Compound, Symmetry, Functional, H adsorption energy (RPBE) [eV], CO adsorption energy (RPBE) [eV], RPBE adsorption energy difference ΔE_H − ΔE_CO [eV]
cubic AlPtSi(111), "F-43m, no. 216", RPBE, -0.36, -0.63, 0.27